CaCoAsF (space group P4/nmm); r2SCAN (remark: the magnetic order is undecided); largest atomic moment: 0.54 μB; magnetisation: 0.09 T; size of the spin polarisation at Fermi level: 35 %; lead of parallel spins over the best other order: 0.0 meV per magnetic atom
Cs2NiVI6 (space group Fm-3m); HSE06; computed least direct gap: 1.65 eV
MgLuF5 (space group Pmma); r2SCAN; density: 5.06 g/cm³; energy above competing phases: 96 meV/atom; cohesive energy: 5.55 eV/atom
PbRbF3 (space group R3c); r2SCAN; magnetic moment: 0.00 μB/atom
LaSBr (space group P-62m); r2SCAN (remark: without LO-TO splitting); highest zone-center phonon: 285 cm-1
MgHSCl (space group Pmn21); r2SCAN; density: 2.20 g/cm³; energy above competing phases: -4 meV/atom; cohesive energy: 3.37 eV/atom
ordered Na0.5Li0.5I (space group Pmc21); r2SCAN+rVV10; static dielectric constant: 4.4
Li4Cl (space group I41/amd); r2SCAN; density: 1.03 g/cm³; energy above competing phases: 173 meV/atom; cohesive energy: 2.18 eV/atom; states at Fermi level: 0.20 per eV per atom
PtGe2Se4 (space group P2/m); r2SCAN; density: 5.85 g/cm³; energy above competing phases: 76 meV/atom; cohesive energy: 3.71 eV/atom
BaZnH (space group Cmcm); r2SCAN+rVV10; volume: 25.2 Å³/atom
In3Li2 (space group P4/mmm), species: O2; r2SCAN; energy given off on taking up O2: 8.75 eV per molecule; mass that the first step takes up as O2: 3.9 %
UPtO4 (space group C2/m); r2SCAN+D4; energy above competing phases: 61 meV/atom
AlCuLi2Si2 (space group P-4m2); r2SCAN; computed band gap: 0.00 eV
V3BeN (space group Cmcm); r2SCAN; density: 5.60 g/cm³; energy above competing phases: -12 meV/atom; cohesive energy: 5.27 eV/atom; states at Fermi level: 0.47 per eV per atom
MgInN (space group P4/nmm); r2SCAN+rVV10; width of the hyperbolic range of photon energy: 1.77 eV; chroma C*: 18; lightness L*: 71; redness a*: 11; yellowness b*: 14; least plasma energy over polarisations: 1.08 eV
GaNiSrNa (space group Cmcm); r2SCAN; mean absorption of a small sphere in water from 700 to 1350 nm: 8.9 μm² per μm³; mean absorption of a small sphere in water from 400 to 700 nm: 48.9 μm² per μm³
VCaNaO4 (space group Cmcm); PBEsol, of the electrons alone, at long wavelengths; refractive index: 1.835; birefringence: 0.034
ScSbTe (space group P4/nmm); r2SCAN; resistivity at 300 K of a square wire 8 nm wide in r2SCAN: 48.9 μΩ cm
AgAlTe2 (space group P-4m2); HSE06; computed band gap: 1.47 eV [experiment: AgAlTe2 (chalcopyrite, I-42d): band gap = 2.27 eV (300 K)]
V2O5 (space group Cc); r2SCAN+rVV10; formation energy: -2.48 eV/atom [experiment: V2O5 (Pmmn): formation enthalpy = -373 kcal/mol, or -2.31 eV/atom (298 K)]
Na2Sb2B2O7 (space group P-3m1); HSE06; computed least direct gap: 4.21 eV
Ba2CaGa (space group Cmcm); PBE; density: 3.67 g/cm³; energy above competing phases: 47 meV/atom; cohesive energy: 2.26 eV/atom; states at Fermi level: 1.26 per eV per atom
MoTeSe (space group P63mc); rev-vdW-DF2; volume: 22.8 Å³/atom
Sn2MgSc (space group P4/mmm); r2SCAN; resistivity at 300 K of a square wire 8 nm wide in r2SCAN: 30.8 μΩ cm